Computed values

| Compound | System | Theory | Remark | Bader charge of the reacting O atom at the transition state [e] | Bader charge of the reacting H atom at the transition state [e] | Bader charge of the reacting Si atom at the transition state [e] | Bader charge of the reacting N atom at the transition state [e] |
|---|---|---|---|---|---|---|---|
| amorphous SiO2 with 4.1 OH per nm² | reaction O-H* + SiMe3(NMe2) → O-SiMe3* + HNMe2 (first ligand exchange), 1.45 nm² cell | r2SCAN+rVV10 | one patch of a glass that a learned potential made; the saddle covers only a later part of the step | -1.63 | 0.40 | 2.99 | -1.18 |